Calculated properties

Q: What does MACE-MPA-0 (machine-learned potential) give for NiCO3 (R-3c) (+3% shear deformation between [11-20] and [1-100])?
A: The strain-induced change in total energy is 2.260 meV per atom and the shearing stress (τ) is 2.643 GPa.

Q: What does DFT-PBE give for ordered Hf0.4Zr0.2Ti0.4N (Cm) ((010) biaxial strain, ε = -1.2%) (remark: doubtful)?
A: The strain-induced change in total energy is 6.344 meV per atom.

Task: estimate the PET-OMat-S (machine-learned potential) result for MoTiSr3O7 (I4mm) (-0.8% [100] uniaxial strain).
Answer: strain-induced change in total energy 0.455 meV per atom and uniaxial tensile stress (negative in compression) -1.380 GPa

Task: estimate the PET-OMAD-S (machine-learned potential) result for PdNaPSe4 (I4/mcm) ((100)-plane biaxial strain: -1.5%, cell clamped out of plane).
Answer: strain-induced change in total energy 2.725 meV per atom and direction-averaged in-plane stress σip (positive for tension) -1.192 GPa

Q: What does PET-OMat-S (machine-learned potential) give for ordered Mg0.25Zn0.75O (P3m1) ((11-20) biaxial strain, ε = -1.2%)?
A: The strain-induced change in total energy is 1.968 meV per atom and the direction-averaged in-plane stress σip (positive for tension) is -2.070 GPa.

Task: estimate the DFT-PBE result for Sn8AuNi (C222) ((001)-plane biaxial strain: +3%, cell clamped out of plane) (remark: doubtful).
Answer: strain-induced change in total energy 15.88 meV per atom

Task: estimate the MACE-MPA-0 (machine-learned potential) result for MnTe (Cmcm) (-1.2% [010] uniaxial strain) (remark: doubtful: it relaxed to a cell whose proportions differ from the given one's by over 8%).
Answer: strain-induced change in total energy 0.488 meV per atom and uniaxial tensile stress (negative in compression) -0.546 GPa

Task: estimate the GFN1-xTB (tight binding) result for Al2Ga3InP6 (Pm) (+0.5% [010] uniaxial strain).
Answer: strain-induced change in total energy 0.171 meV per atom and uniaxial tensile stress (negative in compression) 0.486 GPa

Task: estimate the r²SCAN+D3(BJ) result for Cs2SiF6 (Fm-3m) (-1% [111] uniaxial strain).
Answer: strain-induced change in total energy 0.127 meV per atom and uniaxial tensile stress (negative in compression) -0.207 GPa

Q: What does r²SCAN+rVV10 give for TiAsCl (P3m1) (+1% biaxial strain in the (0001) plane)?
A: The strain-induced change in total energy is 1.470 meV per atom and the direction-averaged in-plane stress σip (positive for tension) is 1.203 GPa.

Task: estimate the MACE-MPA-0 (machine-learned potential) result for CuIn2Se3Br (P1) (+1% uniaxial strain along [100]).
Answer: strain-induced change in total energy 0.146 meV per atom and uniaxial tensile stress (negative in compression) 0.164 GPa

Task: estimate the GFN1-xTB (tight binding) result for ordered W0.5Mo0.5Se0.25S1.75 (Cm) ((100) biaxial strain, ε = +1%).
Answer: strain-induced change in total energy 2.226 meV per atom and direction-averaged in-plane stress σip (positive for tension) 2.002 GPa